DFT results

DD-PBE0 on HSE06 geometries run on h-BN in P63/mmc, Mg on B's site next to O on N's site, at the measured lattice, charge -1, spin 1/2, about Cs symmetry, nucleus: N with 3 B at 1.43 to 1.48 Å, 1.48 Å from the atom with the most spin, mean of 2 alike finished: isotropic part of the nitrogen-14 hyperfine tensor = 10.6 MHz, ¹⁴N anisotropic hyperfine constant b (A∥ = a + 2b) = 1.92 MHz, quadrupolar coupling constant C_Q for nitrogen-14 = -0.52 MHz, Voronoi spin population of the atom = 0.046 electrons
PBEsol on HSE06 geometries run on wurtzite AlN in P6₃mc, hexagonal, (V_Al + Mg_Al) complex, charge -1, spin 3/2, about Cs symmetry, nucleus: N with 2 Al at 1.83 Å and 1 Mg at 2.02 Å, with the most spin finished: isotropic part of the nitrogen-14 hyperfine tensor = 7.90 MHz, ¹⁴N anisotropic hyperfine constant b (A∥ = a + 2b) = 10.1 MHz, quadrupolar coupling constant C_Q for nitrogen-14 = 4.81 MHz, Voronoi spin population of the atom = 0.730 electrons